Simulation summary

[optPBE-vdW] CdI2, sheet: electron affinity (EA) = 4.10 eV
[LDA] cubic CdO (Pm-3n, cubic), (111) slab, 3.6 Å film: electron affinity (EA) = 4.62 eV
[HSEsol] MgZn2SSe2 (P3m1), (11-20) surface, 4.0 Å film: electron affinity (EA) = 3.07 eV
[N12] tetragonal SrCu2SiS4 (I-42m, tetragonal), (100) slab, 15.3 Å film: electron affinity (EA) = 3.08 eV
[PBEsol+U] monoclinic ScInCrF6 (C2, monoclinic), (100) slab, 11.6 Å film: electron affinity (EA) = 2.69 eV
[r2SCAN] trigonal MgBeZn2Te4 (P3m1, trigonal), (11-20) slab, 6.4 Å film: electron affinity (EA) = 3.37 eV
[HSE06+D3] Ga3TeSeS (Cm), sheet, 2 layers (remark: doubtful): electron affinity (EA) = 3.39 eV
[r2SCAN] NbS2H, sheet: electron affinity (EA) = 4.38 eV
[HSE06] TlNiGaF6 (P312), (11-20) surface, 10.4 Å film: electron affinity (EA) = 2.97 eV
[HSE06+D3(BJ)] VSe2H (R3m), sheet, 3 layers: electron affinity (EA) = 4.15 eV
[PBEsol] tetragonal Tl2HgSnTe4 (I-42m, tetragonal), (100) slab, 8.4 Å film: electron affinity (EA) = 4.40 eV
[HSEsol] BeZnS2, (010) slab, about 7 Å thick ({110} on the underlying cubic axes), with Te for the outermost S: electron affinity (EA) = 3.00 eV
[LDA] PbS2, (010) film, about 10 Å thick: electron affinity (EA) = 3.87 eV
[r²SCAN+D3(BJ)] RaGa2Br6 (R3), sheet, 4 layers (remark: doubtful): electron affinity (EA) = 3.50 eV
[N12-SX] tetragonal NaBaAgSnSe4 (I-4, tetragonal), (100) slab, 11.1 Å film: electron affinity (EA) = 3.67 eV
[r2SCAN] Sr2SeBr2, Te_Br in a sheet, 1 in 14: electron affinity (EA) = 5.72 eV